α-quartz SiO2 (P3221), S on O's site next to Zr on Si's site, charge +3, spin 1/2, about C1 symmetry, nucleus: Zr with 6 O at 1.88 to 2.63 Å, part of the defect, 3.82 Å from the atom with the most spin; r2SCAN on HSE06 geometries (remark: the isotropic part is numerically unsure by about 3 MHz; the isotropic part lacks core polarization; in a test radical the isotropic part was over 25% off the all-electron value); a_iso(⁹¹Zr): 0.53 MHz
aqueous half-reaction [Ce(C5H7O2)(H2O)6]³⁺ + H2O + e⁻ ⇌ [Ce(C5H7O2)(H2O)7]²⁺, ligand, in any protonation state: acetylacetonate; LC-ωPBE-D3(BJ)/SMD//B3LYP-D4 with no outer waters and a literature proton hydration energy (remark: the same calculation in ωB97M-V/SMD missed its lab check; the method's mean absolute error on like measurements is 0.44 V); standard reduction potential E° versus the standard hydrogen electrode: 2.36 V
InGaZnO4 (indium gallium zinc oxide) (P2/m), Li_Zn–Li_Zn center, Ga and Zn ordered in rows, charge -1, spin 1/2, about Cs symmetry, nucleus: O with 1 Ga at 1.89 Å and 2 Li at 2.01 Å, with the most spin; DD-PBE0 on HSE06 geometries; isotropic ¹⁷O HFCC: -44.9 MHz; axial component of the ¹⁷O hyperfine tensor, (A∥ − A_iso)/2: -130 MHz; oxygen-17 quadrupole coupling constant (QCC): -15.1 MHz; atomic spin population (Voronoi partitioning): 0.875 electrons
the gas-phase dissociative electron attachment e⁻ + SbH2(NEt2) → SbH(NEt2)⁻ + H; ωB97M-V//ωB97X-D3(BJ) (remark: not checked against measurements); thermochemical onset at 0 K: 1.49 eV
RuO4 adsorbed on Ru/Si-terminated CsCl-type RuSi(110) precovered with 7.2 CH3 per nm², surface cell area 0.97 nm²; rev-vdW-DF2 (remark: the surface itself rearranges; an adsorbed state may be short-lived); adsorbate net charge from Bader charge analysis: -4.33 e; ΔΦ_ads: -0.06 eV; wavenumber of the stiffest harmonic adsorbate mode: 624 1/cm
zinc-blende AlAs, point defect Si_Al, charge +1, Td symmetry, atom: the defect's Si, with 4 As as neighbours; PBEsol at r2SCAN's lattice; Einstein wavenumber ν̃_E in the stiffest direction with the remaining atoms held fixed (supercell of 64 sites, one k-point): 340 1/cm
the gas-phase protolysis TaCl4F + HF → TaCl3F2 + HCl; r2SCAN-D4//ωB97X-D3(BJ) (remark: the same calculation in ωB97M-V missed its lab check on transition metals' reaction enthalpies); Δ_rH(298 K): -41.0 kJ mol⁻¹
Ta(NtBu)(NEt2)3 adsorbed on Si0.5Ge0.5(100), with OH on each dimer's Si and H on its Ge, on alternate sides of the row, coverage 0.41 per nm², intact; r2SCAN+rVV10 (remark: one random arrangement of the alloy); shortest hydrogen bond donated by surface O-H groups, H···N distance: 1.64 Å; largest adsorption-induced change in Ta-N bond length: 0.074 Å; largest adsorption-induced change in C-N bond length: 0.016 Å